Simulation summary

crystal & system & functional & remark & result \\
\hline
amorphous InGaZnO4 of low density (5.53 g/cm³) & O atom (neighbours Zn at 1.91 Å (which has 4 O), In at 2.05 Å (4 O), In at 2.25 Å (6 O), In at 2.52 Å (6 O)), defect-free, quenched sample 6, 1 eV broadening, energy scale calibrated to ZnO's measured peak & LAK with a full core hole on r2SCAN geometries & not checked against measurements; a learned potential made the glass & peak cross-section of the O K-edge absorption (1st of 4 peaks) 0.90 Mb; peak cross-section of the O K-edge absorption (2nd of 4 peaks) 0.89 Mb; peak cross-section of the O K-edge absorption (3rd of 4 peaks) 0.45 Mb; peak cross-section of the O K-edge absorption (4th of 4 peaks) 0.44 Mb \\
gas-phase abstraction Mo(PhMe)2 + CH3 → Mo(cyclo[C(CH2)CHCHCHCHCH])(PhMe) + CH4 & - & ωB97M-V//ωB97X-D3(BJ) & this method missed its lab check on transition metals' reaction enthalpies & reaction enthalpy at 298 K -75.5 kJ/mol; Gibbs energy of reaction at 100 °C and 1 bar -78.9 kJ/mol; Gibbs energy of reaction at 200 °C and 1 bar -79.3 kJ/mol; Gibbs energy of reaction at 300 °C and 1 bar -79.6 kJ/mol; Gibbs energy of reaction at 400 °C and 1 bar -79.8 kJ/mol \\
a-GaZnO (Ga:Zn = 1:2) & O atom (bonded to 1 Ga and 3 Zn; 3.61 Å from the defect) at interstitial H (charge -1; as a hydroxyl; nearest metals Zn at 2.4 Å, Ga at 2.6 Å, Zn at 2.6 Å, Ga at 2.6 Å and Zn at 3.0 Å) & LAK on r2SCAN geometries & such values missed their lab check; a learned potential made the glass; metals trap two of the electrons, and in HSE06 such forms are almost never as stable as charge +1 & quadrupole coupling C_Q of ¹⁷O -3.36 MHz \\
heterostructure of monolayer MoS$_{2}$ on polar monolayer CuInP$_{2}$Se$_{6}$ & 2×2 on 1×1 cells, the polar layer strained to fit, the polar layer's dipole towards MoS2, which lies on its side with the Cu & rev-vdW-DF2 & not checked against measurements; sensitive to the choice of valence shells & interlayer binding energy 19.29 meV/Å²; interlayer spacing between the facing atomic planes 3.280 Å \\